[DFT (r2SCAN)] SrPd2Al5 (space group Immm, orthorhombic): shortest Pd–Al bond length = 2.39 angstrom, shortest Sr–Pd bond length = 3.33 angstrom
[r²SCAN+rVV10] RbTl2UTe4 (space group P2/m): cell volume per atom = 37.1 Å3/atom